Computed values

* low-density a-InGaZnO4 model with ρ = 5.24 g·cm⁻³, O atom (bonded to 1 In and 2 Ga; to 1 In, 2 Ga and 1 Zn without the defect; 3.97 Å from the defect) at an O vacancy holding one H (charge +1; as H on metal; the missing O was bonded to 2 In and 2 Zn; nearest metals In at 2.0 Å, Zn at 2.2 Å, In at 2.2 Å, Zn at 2.3 Å and Ga at 3.4 Å): LAK on r2SCAN geometries (remark: such values missed their lab check; a learned potential made the glass; the sign means little, as η is near 1) ¹⁷O C_Q 4.35 MHz